According to DFT-r2SCAN, an O atom (bonded to 1 In, 1 Ga and 1 Zn; to 1 In, 1 Ga and 2 Zn without the defect; 3.59 Å from the defect) at interstitial H (charge -1; as a hydroxyl; nearest metals Ga at 2.4 Å, Zn at 2.6 Å, Ga at 2.6 Å, In at 2.7 Å and In at 2.9 Å) in melt-quenched amorphous InGaZnO4 (quench rate 3 K/ps) (remark: not checked against measurements; a learned potential made the glass; metals trap two of the electrons, and in HSE06 such forms are almost never as stable as charge +1; includes a lasting rearrangement of the glass; without the cell's charged background, about 0.2 eV higher per unit of positive charge; with the core hole its sign may differ) has an initial-state O 1s binding-energy shift (relative to its element's mean in the defect-free film) of -0.79 eV and an initial-state O 1s binding-energy shift (relative to the same atom without the defect) of -0.67 eV.